Zn4MgSSe4 in R3m, rhombohedral / DFT-PBEsol / cell volume per atom 22.4 A^3/atom
BaNaTeF in P4/nmm, tetragonal / DFT (LDA) / electron band mass 0.27 mₑ
Sb4SeTe5 in C2/m, monoclinic / rev-vdW-DF2 / E_f -0.16 eV atom⁻¹
SnMoS2Se2 in P-6m2, hexagonal / r2SCAN+D3(BJ) / softest optical mode frequency at q = 0 (negative if unstable) 26.38 1/cm